Q: What does RPBE ΔSCF on r2SCAN+rVV10 geometries give for a Cr atom (bonded to 6 C, and to 3 Ru of the surface) of intact adsorbed Cr(CO)6 on clean Ru(0001) surface (adsorption density 0.99 nm⁻²) (remark: its lab check passed, but had no case like this; its calibration, in a metal, may not carry over; at best metastable, as a reacted form is lower; less sure for a transition metal in a compound)?
A: The binding energy of the Cr 2p3/2 photoemission line (zero at the Fermi level, calibrated using one measured line) is 574.37 eV.